Crystal, Space group, System, Functional, ⁷³Ge quadrupolar coupling constant [MHz], Spin density integrated over the atom's Voronoi cell [electrons]
wurtzite gallium nitride, #186, "Ge-for-Ga substitution complexed with a Mn-for-Ga substitution (Ge_Ga–Mn_Ga), charge +1, spin 2, about C1 symmetry, nucleus: Ge with 4 N at 1.85 to 1.89 Å, part of the defect, 3.24 Å from the atom with the most spin", r²SCAN on HSE06 geometries, 9.41, 0.011